Calculations on Er2SiO4Se (Pbcm) with DFT-r2SCAN yield a rms displacement along one axis at 298 K (Er) of 0.072 Å, a rms displacement along one axis at 298 K (Si) of 0.059 Å, a rms displacement along one axis at 298 K (O) of 0.074 Å and a rms displacement along one axis at 298 K (Se) of 0.083 Å.

With DFT-r2SCAN, we obtain for antiperovskite Y3InC a rms displacement along one axis at 298 K (Y) of 0.084 Å, a rms displacement along one axis at 298 K (In) of 0.090 Å and a rms displacement along one axis at 298 K (C) of 0.074 Å.

Calculations on SrCo2V2O8 (I41cd) with r²SCAN+U yield a rms displacement along one axis at 298 K (Sr) of 0.108 Å, a rms displacement along one axis at 298 K (Co) of 0.077 Å, a rms displacement along one axis at 298 K (V) of 0.071 Å and a rms displacement along one axis at 298 K (O) of 0.095 Å.

Calculations on NiCr2O4 (Ima2) with r²SCAN+U yield a rms displacement along one axis at 298 K (Ni) of 0.069 Å, a rms displacement along one axis at 298 K (Cr) of 0.059 Å and a rms displacement along one axis at 298 K (O) of 0.070 Å.

With r²SCAN+rVV10, we obtain for Rb2CoS2 (Ibam) a rms displacement along one axis at 298 K (Rb) of 0.150 Å, a rms displacement along one axis at 298 K (Co) of 0.124 Å and a rms displacement along one axis at 298 K (S) of 0.136 Å.

Calculations on CdAl4As4S (R3m) with DFT-r2SCAN yield a rms displacement along one axis at 298 K (Cd) of 0.121 Å, a rms displacement along one axis at 298 K (Al) of 0.092 Å, a rms displacement along one axis at 298 K (As) of 0.086 Å and a rms displacement along one axis at 298 K (S) of 0.102 Å.

Calculations on Bi2Te3 (R3m) with r²SCAN+rVV10 yield a rms displacement along one axis at 298 K (Bi) of 0.123 Å and a rms displacement along one axis at 298 K (Te) of 0.113 Å.

Calculations on Cr3Ge (Pm-3n) with DFT-r2SCAN yield a rms displacement along one axis at 298 K (Cr) of 0.064 Å and a rms displacement along one axis at 298 K (Ge) of 0.065 Å.

With DFT-r2SCAN, we obtain for Li8PtO6 (R-3) a rms displacement along one axis at 298 K (Li) of 0.106 Å, a rms displacement along one axis at 298 K (Pt) of 0.053 Å and a rms displacement along one axis at 298 K (O) of 0.078 Å.

Calculations on Fe3Al2B2 (Cmmm) with DFT-r2SCAN yield a rms displacement along one axis at 298 K (Fe) of 0.059 Å, a rms displacement along one axis at 298 K (Al) of 0.068 Å and a rms displacement along one axis at 298 K (B) of 0.064 Å.

With r²SCAN+rVV10, we obtain for CsRbZnBr4 (P21/m) a rms displacement along one axis at 298 K (Cs) of 0.202 Å, a rms displacement along one axis at 298 K (Rb) of 0.195 Å, a rms displacement along one axis at 298 K (Zn) of 0.168 Å and a rms displacement along one axis at 298 K (Br) of 0.200 Å.

With DFT-r2SCAN, we obtain for MgSiP2 (Pna21) a rms displacement along one axis at 298 K (Mg) of 0.107 Å, a rms displacement along one axis at 298 K (Si) of 0.082 Å and a rms displacement along one axis at 298 K (P) of 0.089 Å.

With DFT-r2SCAN, we obtain for LiPdGaF6 (P-31c) a rms displacement along one axis at 298 K (Li) of 0.119 Å, a rms displacement along one axis at 298 K (Pd) of 0.075 Å, a rms displacement along one axis at 298 K (Ga) of 0.077 Å and a rms displacement along one axis at 298 K (F) of 0.102 Å.

Calculations on Hf2TiC3 (P-3m1) with DFT-r2SCAN yield a rms displacement along one axis at 298 K (Hf) of 0.045 Å, a rms displacement along one axis at 298 K (Ti) of 0.055 Å and a rms displacement along one axis at 298 K (C) of 0.058 Å.

With DFT-r2SCAN, we obtain for AgHg2GaS4 (I-42m) a rms displacement along one axis at 298 K (Ag) of 0.185 Å, a rms displacement along one axis at 298 K (Hg) of 0.185 Å, a rms displacement along one axis at 298 K (Ga) of 0.112 Å and a rms displacement along one axis at 298 K (S) of 0.129 Å.

Calculations on Al2WO6 (P42/mnm) with DFT-r2SCAN yield a rms displacement along one axis at 298 K (Al) of 0.060 Å, a rms displacement along one axis at 298 K (W) of 0.049 Å and a rms displacement along one axis at 298 K (O) of 0.063 Å.

Calculations on InGaS3 (P61) with DFT-r2SCAN yield a rms displacement along one axis at 298 K (In) of 0.115 Å, a rms displacement along one axis at 298 K (Ga) of 0.109 Å and a rms displacement along one axis at 298 K (S) of 0.111 Å.

With r²SCAN+U, we obtain for Na2MnSiO4 (Pc) a rms displacement along one axis at 298 K (Na) of 0.119 Å, a rms displacement along one axis at 298 K (Mn) of 0.095 Å, a rms displacement along one axis at 298 K (Si) of 0.080 Å and a rms displacement along one axis at 298 K (O) of 0.107 Å.

Calculations on C14 TiMn2 with DFT-r2SCAN yield a rms displacement along one axis at 298 K (Ti) of 0.068 Å and a rms displacement along one axis at 298 K (Mn) of 0.067 Å.

With DFT-r2SCAN, we obtain for CsAgF3 (I4/mcm) a rms displacement along one axis at 298 K (Cs) of 0.126 Å, a rms displacement along one axis at 298 K (Ag) of 0.095 Å and a rms displacement along one axis at 298 K (F) of 0.137 Å.

Calculations on Sr2MnN3 (Cmce) with DFT-r2SCAN yield a rms displacement along one axis at 298 K (Sr) of 0.083 Å, a rms displacement along one axis at 298 K (Mn) of 0.063 Å and a rms displacement along one axis at 298 K (N) of 0.093 Å.

Calculations on SrIr2P2 (P3221) with DFT-r2SCAN yield a rms displacement along one axis at 298 K (Sr) of 0.083 Å, a rms displacement along one axis at 298 K (Ir) of 0.064 Å and a rms displacement along one axis at 298 K (P) of 0.068 Å.

Calculations on Cs2KMoF6 (Fm-3m) with r²SCAN+U yield a rms displacement along one axis at 298 K (Cs) of 0.146 Å, a rms displacement along one axis at 298 K (K) of 0.109 Å, a rms displacement along one axis at 298 K (Mo) of 0.094 Å and a rms displacement along one axis at 298 K (F) of 0.183 Å.

With DFT-r2SCAN, we obtain for CaTiTeO6 (P312) a rms displacement along one axis at 298 K (Ca) of 0.087 Å, a rms displacement along one axis at 298 K (Ti) of 0.080 Å, a rms displacement along one axis at 298 K (Te) of 0.066 Å and a rms displacement along one axis at 298 K (O) of 0.085 Å.

Calculations on C8H16Ba2O14 (P-1) with r²SCAN+rVV10 yield a rms displacement along one axis at 298 K (Ba) of 0.117 Å, a rms displacement along one axis at 298 K (H) of 0.191 Å, a rms displacement along one axis at 298 K (C) of 0.118 Å and a rms displacement along one axis at 298 K (O) of 0.156 Å.

Calculations on Eu7Cl2F12 (P-6) with DFT-r2SCAN yield a rms displacement along one axis at 298 K (Eu) of 0.089 Å, a rms displacement along one axis at 298 K (Cl) of 0.105 Å and a rms displacement along one axis at 298 K (F) of 0.109 Å.

Calculations on ZrSn2O6 (P-31m) with DFT-r2SCAN yield a rms displacement along one axis at 298 K (Zr) of 0.058 Å, a rms displacement along one axis at 298 K (Sn) of 0.057 Å and a rms displacement along one axis at 298 K (O) of 0.071 Å.

Calculations on Sr5SnSe6 (C2/m) with r²SCAN+rVV10 yield a rms displacement along one axis at 298 K (Sr) of 0.100 Å, a rms displacement along one axis at 298 K (Sn) of 0.126 Å and a rms displacement along one axis at 298 K (Se) of 0.101 Å.

Calculations on NbSn2 (Fddd) with DFT-r2SCAN yield a rms displacement along one axis at 298 K (Nb) of 0.066 Å and a rms displacement along one axis at 298 K (Sn) of 0.106 Å.

With DFT-r2SCAN, we obtain for Ca2Hf3O8 (C2/m) a rms displacement along one axis at 298 K (Ca) of 0.081 Å, a rms displacement along one axis at 298 K (Hf) of 0.067 Å and a rms displacement along one axis at 298 K (O) of 0.080 Å.

Calculations on BeCdSi2P4 (I-4) with DFT-r2SCAN yield a rms displacement along one axis at 298 K (Be) of 0.094 Å, a rms displacement along one axis at 298 K (Cd) of 0.094 Å, a rms displacement along one axis at 298 K (Si) of 0.076 Å and a rms displacement along one axis at 298 K (P) of 0.078 Å.

Calculations on SrAlON (Pca21) with DFT-r2SCAN yield a rms displacement along one axis at 298 K (Sr) of 0.101 Å, a rms displacement along one axis at 298 K (Al) of 0.067 Å, a rms displacement along one axis at 298 K (O) of 0.105 Å and a rms displacement along one axis at 298 K (N) of 0.082 Å.